{"compound": "Rh", "space_group": "Fm-3m", "system": "free-standing 0.67 nm thick (110) film, 5 atomic layers, with 9.8 H atoms/nm² adsorbed in an ordered layer on the top face", "method": "PBEsol on rescaled r²SCAN geometries", "remark": "functionals differ widely on its moments", "max. site magnetic moment [Bohr magnetons]": 0.00}
{"compound": "Co", "space_group": "P63/mmc", "system": "freestanding 0.43 nm (10-10) film, 4 atomic layers thick, outermost Co layer on each side 0.71 Å from the subsurface layer before relaxation", "method": "PBEsol", "max. site magnetic moment [Bohr magnetons]": 1.78, "minimum local magnetic moment (negative if antiparallel to the largest) [Bohr magnetons]": 1.67, "net total of the atom-resolved magnetic moments (4-atom cell) [Bohr magnetons]": 6.90}
{"compound": "Os", "space_group": "P63/mmc", "system": "isolated [2-1-10] nanowire with a diameter of 0.63 nm, made, 6 atoms per period", "method": "r2SCAN", "remark": "its moments are unsure; another spin state competes", "max. site magnetic moment [Bohr magnetons]": 0.00}
{"compound": "RuAl", "space_group": "Pm-3m", "system": "cleavage along the (100) plane, cleaved between atomic layers 1.49 Å apart, one surface Ru-terminated and the other Al-terminated", "method": "r2SCAN", "remark": "r2SCAN probably overstates the clean faces' magnetism", "maximum atomic moment m_max at a rigid cleavage opening of 0.6 Å [Bohr magnetons]": 0.57, "maximum atomic moment m_max at a rigid cleavage opening of 0.67 Å [Bohr magnetons]": 0.64, "maximum atomic moment m_max at a rigid cleavage opening of 0.8 Å [Bohr magnetons]": 0.74, "maximum atomic moment m_max at a rigid cleavage opening of 1.05 Å [Bohr magnetons]": 0.90, "maximum atomic moment m_max at a rigid cleavage opening of 1.4 Å [Bohr magnetons]": 1.07, "maximum atomic moment m_max at a rigid cleavage opening of 1.9 Å [Bohr magnetons]": 1.18}
{"compound": "CoSi", "space_group": "P213", "system": "isolated [110] nanowire with a diameter of 0.42 nm, made, modeled as a periodic Co4Si4 cell of 8 atoms", "method": "RPBE on rescaled r²SCAN geometries", "remark": "partly reconstructed from the ideal cut; another spin state competes", "max. site magnetic moment [Bohr magnetons]": 1.60, "minimum local magnetic moment (negative if antiparallel to the largest) [Bohr magnetons]": -0.01, "net total of the atom-resolved magnetic moments (8-atom cell) [Bohr magnetons]": 5.57}